Calculated properties

| Compound | Space group | Case | Functional | dNN(B), site closest to fault plane [Å] | B nearest-neighbour distance far from the fault plane [Å] | Defect relaxation volume away from the fault, in the bulk-like region [Å3] |
|---|---|---|---|---|---|---|
| AlAs | No. 216 | B_Al at the (110) APB, translated along the interface relative to the ideal geometry, total charge 0 | DFT (r2SCAN) | 2.171 | 2.164 | -20.9 |